Computed values

PBEsol run on SnGa2Ti2Ge in #99 finished: a = 4.044 angstrom, c-axis length = 6.475 angstrom